[PET-OMat-S (machine-learned potential)] ordered Cd₀.₅Zn₀.₅Te (space group No. 156), Tl substituting for Cd, 1 in 9: energy of substitution = 1.08 eV
[r2SCAN+D4] wurtzite AlAs (space group P63mc), (10-10) surface, 6.9 Å film: electron affinity = 3.78 eV; vs measured: AlAs (zincblende, F-43m): electron affinity = 3.5 eV (298 K)
[DFT-PBE] γ-BrCu(110) surface, 8.1 Å film (remark: doubtful: this method may have relaxed the cell to another structure than the given one): electron affinity = 3.51 eV
[DFT-PBEsol] LiAlO2 (space group P41212): unit-cell parameter a = 5.173 Å, lattice constant c = 6.265 Å, volumetric mass density = 2.612 g/cm3, average nearest-neighbor distance = 1.807 Å, average distance d_avg from Li to the 4 nearest atoms = 1.993 Å; vs measured: a = 5.181, c = 6.309 Å (γ-NaAlO2 type), density = 2.55 g/cm³ (γ)